First-principles data

Tetraisopropoxohafnium adsorbed on a full inhibitor layer of aniline (bound by aniline + OH* → C6H6N* + H2O; 4.2 per nm²) on a-HfO2 with an OH site density of 6.7 sites/nm² (supercell area 1.19 nm², p_gas = 10 Pa) was studied in transition-state theory on rev-vdW-DF2//r2SCAN+rVV10 (remark: not checked against measurements; crowded by its periodic images; one patch of a glass that a learned potential made; with estimated vibrations), where its log10 of the equilibrium fractional coverage by the intact molecule at 250 °C, ignoring reactions equals -8.5.
H2 adsorbed on methylated amorphous SiO2 (a model of SiOCH), with 2.8 Si-CH3 and 1.4 OH per nm², carrying the product of O-H* + CoCp(CO)2 → O-Co(CO)2* + CpH (supercell area 1.45 nm², p_gas = 10 Pa) was studied in transition-state theory on optB88-vdW//r2SCAN+rVV10 (remark: not checked against measurements; a structure isn't fully relaxed; one patch of a glass that a learned potential made; the slab may have a lower form), where its log10 of the equilibrium fractional coverage by the intact molecule at 250 °C, ignoring reactions equals -9.4.
MoO2Cl2 adsorbed on a full inhibitor layer of butanethiol (bound by BuSH → C4H9S* + ½ H2; 6.1 per nm²), less one molecule per cell, on bare W(110) (1.48 nm² cell, gas at 10 Pa) was studied in transition-state theory on rev-vdW-DF2//r2SCAN+rVV10 (remark: not checked against measurements; it binds more strongly between the inhibitors; the adsorbed precursor is ionized, so this holds only at about one per cell; the reference layer relaxed to a lower form; with estimated vibrations), where its log10 of the equilibrium fractional coverage by the intact molecule at 400 °C, ignoring reactions equals -7.1.
Within transition-state theory on r2SCAN+rVV10, bis(ethylcyclopentadienyl)ruthenium adsorbed on a full inhibitor layer of 1-octanethiol (bound by OctSH → C8H17S* + ½ H2; 5.6 per nm²), less one molecule per cell, on pristine (100) surface of TiN (supercell area 1.78 nm², p_gas = 10 Pa) (remark: not checked against measurements; the reference layer relaxed to a lower form; with estimated vibrations) is found to have a log10 of the equilibrium fractional coverage by the intact molecule at 250 °C, ignoring reactions of -9.7.
Within transition-state theory on rev-vdW-DF2//r2SCAN+rVV10, bis(cyclopentadienyl)dimethylhafnium adsorbed on a full inhibitor layer of butanal (bound by butanal → C4H7O* + ½ H2; 3.8 per nm²) on bare ruthenium(0001) (supercell area 1.57 nm², p_gas = 10 Pa) (remark: not checked against measurements; with estimated vibrations) is found to have a log10 of the equilibrium fractional coverage by the intact molecule at 250 °C, ignoring reactions of -8.9.